Computed values

1. the aqueous reaction NH3 + SiF(OH)2(OSiH3) → SiF(OH)2(NH2) + SiH3(OH), undissociated molecules at 1 mol/L in pure water, no explicit solvent: PBE0-D3(BJ)/SMD//B3LYP-D4 (remark: checked against only a few measurements) Gibbs energy of reaction at 25 °C 42.1 kJ/mol